Q: What does ωB97X-D3(BJ) give for the gas-phase ligand exchange WOF4 + SiH2Cl2 → WH(O)F3 + SiHCl2F?
A: The W-H bond length in the first product (bond formed by the reaction) is 1.71 Å, the Mayer bond order of the new W-H bond in the first product is 0.94, the W Hirshfeld charge (first product) is 0.90 e, the length of the new silicon–fluorine bond in the second reaction product is 1.59 Å, the MBO of the newly formed Si–F bond in product 2 is 1.15 and the charge on the silicon centre in the second product by Hirshfeld partitioning is 0.43 e.